PBE+D4 gives cubic LaAlO$_3$ (Pm-3m) (+2% [110] uniaxial strain) a m$_h$* (harmonic average over directions) of 0.871 m0. rev-vdW-DF2 predicts that SnPtTe$_4$ (P2/m) has a volume of 27.9 Å³ per atom.